{"compound": "Ga2YLaO6", "space_group": "I4_1", "method": "DFT (r2SCAN)", "computed energy band gap [eV]": 3.93}